DFT results

amorphous SiOₓ with x = 1.75 (modelled as Si40O70), reaction Si-Si + HBr → Si-Br + H-Si of one molecule with one Si-Si bond, at one 2.3 Å bond picked for a low product, with the attacked Si bonded to 3 O and 1 Si, and the leaving Si to 3 O and 1 Si at angles of 110°, 110° and 111° to the bond, with the molecule beside it, before it reacts / r²SCAN+rVV10 (remark: the glass is a bond-switching model) / r(Si_attacked···Si_leaving): 2.29 Å / internuclear distance r between the attacked silicon and the bromine of the attacking molecule: 3.17 Å / r(Br_mol···H_transferred): 1.43 Å / Si(leaving)–H(transferred) distance: 4.69 Å